r²SCAN+rVV10 gives the etch step *InF + F2(g) → *InF-F + F (on 1 P) (F2 splitting its F-F bond; once the site has reacted with 1 F2) on bare InP(110) (1.47 nm² cell) a ΔZPE of adsorption before reaction of 0.02 eV and a ZPE(product) − ZPE(separated reactants) of 0.04 eV.

harmonic transition-state theory on optB88-vdW//rev-vdW-DF2 predicts that the step H2* + O* → OH* + H* on Ru(0001) with a preadsorbed O coverage of 7.9 nm⁻² (supercell area of 1.02 nm²) (remark: the same calculation in rev-vdW-DF2 missed its lab check on clean surfaces' barriers) has a log10(kf/s⁻¹) at 200 °C, per site at unit coverages of 5.7, a log10(kf/s⁻¹) at 300 °C, per site at unit coverages of 6.9, a log10(kf/s⁻¹) at 400 °C, per site at unit coverages of 7.7 and a log₁₀(k_−1/s⁻¹), reverse step, per site with θ = 1 for each reacting adsorbate, T = 300 °C of 5.7.

r²SCAN molecular dynamics gives one impact of a neutral 15 eV He atom on bare W(100) (incident along the normal, on a line that passes 1.29 Å from W at the top and 1.64 Å from W at the top, slab at 0 K) (remark: one trajectory, not a mean) a total kinetic energy of the atoms remaining at the end of the 125 fs trajectory of 1.17 eV, an end-of-run PE gain (after 125 fs) of 1.93 eV and a total energy absorbed by the damping that represents the bulk at the final time of 125 fs of 0.44 eV.

rev-vdW-DF2 gives the band of the O-H stretch of hydrogen-bonded OH bonded to two Hf (2 modes per cell) at the reacting site before the step O-H* + WF6 → O-WF5* + HF on hydroxylated m-HfO2(-111) with 2.3 terminal and 2.3 bridging OH groups per nm² (1.3 nm² surface cell) (remark: not checked against measurements) an IR intensity per cell from the dynamic dipole normal to the surface of 74 km/mol.

HSE06-D3(BJ)//r²SCAN+rVV10 gives the etch step (*O)3SiF + FNO(g) → (*O)2SiF2 + *ONO (FNO breaking the Si-O back bond) on α-cristobalite SiO2(101) surface with a coverage of 4.9 F/nm² (cell area 1.63 nm²) a computed initial thin-slab band gap including surface states of 8.23 eV, a position of the slab's highest filled level prior to reaction, with the vacuum level set to zero of -10.3 eV, a slab conduction band minimum (CBM) including surface states, relative to vacuum, before reaction of -2.07 eV and a computed bandgap of the thin slab with surface states in the adsorbed-product configuration of 4.86 eV.

HSE06 on r²SCAN geometries predicts that an H atom (neighbours In at 2.03 Å (which has 5 O), In at 2.07 Å (5 O), In at 2.35 Å (4 O); nearest O at 2.64 and 2.70 Å) at an O vacancy holding one H (charge +1; as H on metal; the missing O was bonded to 3 In; nearest metals In at 2.0 Å, In at 2.2 Å, In at 2.3 Å, Ga at 3.2 Å and Zn at 3.6 Å) in amorphous InGaZnO4 of low density (4.75 g/cm³) (remark: such values missed their lab check, which had only other elements; a learned potential made the glass) has a nuclear quadrupole coupling constant C_Q of ²H of 0.029 MHz and an EFG asymmetry parameter η of 0.45.

DFT (PBEsol) predicts that the step along [010] on the Al-ended (100) surface of NiAl in Pm-3m (unreconstructed, one layer high, from the vicinal (401) surface with terraces 11.4 Å wide, lowest-energy edge termination in PBEsol at midway chemical potentials, whose least coordinated atom is Al with 8 neighbours, with 0.5 fewer Al atoms per period than the crystal and its terraces would have, for the Al atom with 8 neighbours within 2.98 Å) has an atomic shift from the bulk-truncated position perpendicular to the vicinal plane (positive toward the vacuum) of -0.07 Å and an average bond length change relative to bulk of -1.1 %.

HSE06 on r²SCAN geometries gives a Zn atom (neighbours O at 1.87, 1.96 and 1.98 Å; nearest metal Ga at 3.02 Å; 1.94 Å from the defect) with the most spin in its sphere at an O vacancy (charge +1; the missing O was bonded to 1 In, 2 Ga and 1 Zn; nearest metals Ga at 1.7 Å, Zn at 1.9 Å, In at 2.5 Å, Ga at 2.7 Å and Ga at 3.0 Å) in amorphous In-Ga-Zn-O (In:Ga:Zn = 1:3:6) (remark: a learned potential made the glass; it may ionize in a larger cell; this form is never the stable one in HSE06) a s-like net spin within the atom's PAW radius of 0.053 electrons, a p-projected spin density integrated over the atomic PAW sphere of 0.041 electrons and a l = 2 spin population in the atom's PAW augmentation sphere of 0.004 electrons.

HSE06 (partly with r²SCAN force constants) + T-matrix and Boltzmann transport gives a vacant O lattice site in wurtzite BeO in No. 186 (uncharged defects at 1E20/cm3, mean over crystal directions) (remark: the same calculation in r2SCAN missed its lab check; a lower structure may have been missed; this charge state may not be the stable one) a lattice contribution to thermal conductivity at 300 K including boundary scattering with Lb = 20 nm of 49.1 W/m·K, a lattice contribution to thermal conductivity at 300 K including boundary scattering with Lb = 100 nm of 116 W/m·K and a lattice contribution to thermal conductivity at 300 K including boundary scattering with Lb = 1000 nm of 197 W/m·K.

PBEsol on HSE06 geometries gives an Al(Si)-In(Si) pair in c-Si (charge -1, spin 1/2, about C3v symmetry, nucleus: Si with 4 Si at 2.34 to 2.36 Å, 6.17 Å from the atom with the most spin, mean of 3 alike) (remark: the isotropic part lacks core polarization) an isotropic ²⁹Si hyperfine parameter A_iso of -13.0 MHz and an anisotropic part b of the silicon-29 hyperfine interaction (where A∥ = a + 2b) of -3.10 MHz.

LAK on r²SCAN geometries gives a Zn atom (bonded to 4 O; 3.85 Å from the defect) at an O vacancy (charge 0; the missing O was bonded to 1 In and 3 Zn; nearest metals In at 1.3 Å, Zn at 1.7 Å, Zn at 2.4 Å, Zn at 2.6 Å and Zn at 3.5 Å) in amorphous In-Zn mixed oxide with a molar In-to-Zn ratio of 1:2 (remark: such values missed their lab check; a learned potential made the glass) a ⁶⁷Zn C_Q of -21.3 MHz.

r2SCAN meta-GGA gives a Zn atom (bonded to 4 O; 3.08 Å from the defect) at interstitial H (charge -1; as H on metal; nearest metals In at 1.7 Å, Ga at 2.6 Å, Zn at 2.7 Å, Ga at 2.8 Å and Zn at 3.1 Å) in amorphous In-Ga-Zn-O (In:Ga:Zn = 2:1:3) (remark: not checked against measurements; a learned potential made the glass; usually not the lowest form at this charge; includes a lasting rearrangement of the glass; without the cell's charged background, about 0.2 eV higher per unit of positive charge; with the core hole its sign may differ) a ΔEB(Zn 1s, initial state) with respect to the pristine-film Zn average of -0.11 eV and a defect-induced initial-state shift in the Zn 1s binding energy of the same atom of 0.06 eV.

HSE06 on r²SCAN geometries gives an O atom (bonded to 2 In and 1 Ga; 3.74 Å from the defect) at interstitial H (charge +1; as a hydroxyl; nearest metals Ga at 2.4 Å, In at 2.5 Å, Ga at 2.7 Å, Ga at 2.8 Å and In at 3.2 Å) in amorphous In-Ga-Zn-O (In:Ga:Zn = 2:2:1) (remark: such values missed their lab check; a learned potential made the glass) a C_Q(¹⁷O) of 4.00 MHz.

scalar-relativistic CCSD(T) gives an isolated neutral C–V atom pair (lowest electronic state found, relative to the separated-atom limit) (remark: not checked against measurements) an interatomic potential at 0.35 Å of 857.8 eV, an interatomic potential at 0.4 Å of 618.1 eV, an interatomic potential at 0.45 Å of 458.5 eV, an interatomic potential at 0.5 Å of 343.5 eV, an interatomic potential at 0.6 Å of 189.6 eV and an interatomic potential at 0.7 Å of 103.5 eV.

r2SCAN meta-GGA gives W dissolved in Ta2C in No. 164 (chemical-potential range limited by precipitation of the pure elements or by vacancies forming spontaneously, without other compounds as competing phases) (remark: this method missed its lab check) a Q (V_Ta mechanism, equilibrium, Ta-rich, from the most stable site) of 9.13 eV and an activation energy for Ta-vacancy-mediated diffusion at equilibrium under C-rich conditions, referenced to the most stable site of 8.03 eV.

DFT (PBEsol) predicts that the band of the symmetric Hf-N stretch of N bonded to two C and Hf (mixed with the rock of CH3 bonded to N; one mode per cell) at the reacting site after the step Si-H* + Hf(NMe2)4 → Si-Hf(NMe2)3* + HNMe2 on Si0.5Ge0.5(100)-(2×1), with one H on each dimer atom (1.2 nm² cell) (remark: one random arrangement of the alloy; the product may have lower forms) has a bond length averaged over the stretching bonds of 2.008 Å.